First-principles data

* amorphous InGaZnO4 of low density (4.75 g/cm³), O atom (bonded to 2 In and 1 Ga at 1.84 to 2.14 Å), defect-free, quenched sample 1: DFT-r2SCAN (remark: such values missed their lab check; a learned potential made the glass) ¹⁷O quadrupolar coupling constant C_Q 4.44 MHz, quadrupole asymmetry parameter η 0.29